gaseous SnCl2(NH2), name: amidodichlorotin
functional: CCSD(T)//ωB97X-D3(BJ)
remark: not checked against measurements
vertical ionisation energy (VIE): 8.76 eV
adiabatic ionization energy (AIE): 7.98 eV
electron affinity at the fixed neutral geometry: 2.66 eV
adiabatic electron affinity (AEA): 3.45 eV
vertical detachment energy of the anion: 4.18 eV

gaseous GaH2(NHMe), name: dihydrido(methylamido)gallium
functional: CCSD(T)//ωB97X-D3(BJ)
vertical ionisation energy (VIE): 8.98 eV